Simulation summary

HISS gives V_C close to the interface between nitrided SiO<sub>2</sub> and the polar faces of 4H-SiC (1.3 Å into the 4H-SiC from interface 1, the Si face, (0001), of 4H-SiC against nitrided SiO2, at a site bonded to 4 Si) (remark: one site in one model; the defect moves or rebonds away from this site; the same calculation in HSE06 missed its lab check) a spacing of the (q/q−1) and (q+1/q) charge transition levels, U_eff = ε(q/q−1) − ε(q+1/q), at q = +1 of 0.43 eV and a spacing of the (q/q−1) and (q+1/q) charge transition levels, U_eff = ε(q/q−1) − ε(q+1/q), at q = 0 of 0.81 eV.